DFT-HSE06 run on La2CuInS5 in No. 62 finished: net magnetization = 0.00 μ_B/atom
r2SCAN+rVV10 run on Ca3Nb6O11 in P-3m1 finished: maximum acousto-optic figure of merit M_2 for longitudinal waves = 1.50 10⁻¹⁵ s³/kg, maximum n⁷p²/(ρv) for Brillouin scattering = 161 10⁻⁹ m² s/kg, dn_avg/dP = 2.34 10⁻³ per GPa, maximum stress-optic coefficient = 6.12 per TPa
DFT-r2SCAN run on ErWC2 in Pnma, (102) surface finished: surface energy per unit area = 2.01 J/m²
DFT-HSE06 run on SrCaPb in No. 62 finished: calculated min. direct gap = 0.58 eV
DFT-r2SCAN run on MgFeCrO4 in Imma finished: ΔH_f = -2.32 eV per atom
r2SCAN+rVV10 run on Zn2SiSe4 in No. 82, temperature: 300 finished: highest principal lattice thermal conductivity (LTC) at 300 K from an r2SCAN phonon BTE calculation = 7.95 W/(m K), lattice contribution to the thermal conductivity at 300 K (directional average, single isotope per element, r2SCAN + BTE) = 7.68 W/(m K), four-phonon contribution to the total scattering rate of heat-carrying phonons at 300 K (BTE, r2SCAN) = 7.0 %, phonon mean free path at which the normalized cumulative κ_L reaches 0.5 (BTE with r2SCAN, T = 300 K) = 95.4 nm, a-axis lattice thermal conductivity at 300 K (r2SCAN, phonon BTE) = 7.95 W/(m K), lattice contribution to the thermal conductivity along b at 300 K (Boltzmann transport, r2SCAN meta-GGA) = 7.95 W/(m K)
DFT-r2SCAN run on Sc3TiO6 in No. 148 (remark: the magnetic order is undecided) finished: maximum on-site magnetic moment = 0.67 μB, saturation magnetization = 0.10 T, ferromagnetic stabilization energy relative to the lowest competing magnetic order = 0.0 meV per magnetic atom
DFT-r2SCAN run on Li2VF6 in No. 136 finished: calculated bandgap = 0.91 eV